According to HSE06 hybrid DFT, an O vacancy near the interface of SiO2 on Si0.75Ge0.25(110) strained to Si (2.6 Å into the amorphous SiO2 from interface 2, at a site bonded to 2 Si) (remark: one site in one model; a metastable level; the carrier is trapped on other atoms nearby; its rebonding leaves an atom further out short of a bond; this method missed its lab check) has a trap energy E_T − E_v in Si0.75Ge0.25 band-edge reference, vertical transition +1 → +2 of -0.16 eV, an energy gained by relaxing the defect in charge state +2 from the geometry of charge state +1 of 0.16 eV and a mass-weighted distortion ΔQ (+2/+1) of 2.4 amu^½ Å. At the HSE06 hybrid DFT level, N on Si's site near the interface of pseudomorphic Si0.75Ge0.25 on Si(001) (0.3 Å into the Si0.75Ge0.25 from interface 1, at a site bonded to 1 Ge + 3 Si) (remark: one site in one model; this method missed its lab check) shows a trap energy E_T − E_v in Si0.75Ge0.25 band-edge reference, vertical transition 0 → -1 of 0.79 eV, an energy gained by relaxing the defect in charge state -1 from the geometry of charge state 0 of 0.22 eV, a trap energy E_T − E_v in Si0.75Ge0.25 band-edge reference, vertical transition -1 → 0 of 0.26 eV, an energy gained by relaxing the defect in charge state 0 from the geometry of charge state -1 of 0.32 eV and a mass-weighted distortion ΔQ (0/-1) of 3.1 amu^½ Å.